DFT results

With r2SCAN+rVV10, we obtain for KGaPu2Cl8 (space group P2/m, No. 10) a hole mass (along b) of 5.7 m_e, a hole mass (at 19° from c) of 7.4 m_e and a hole mass (at 19° from the normal to the bc plane) of 25 m_e.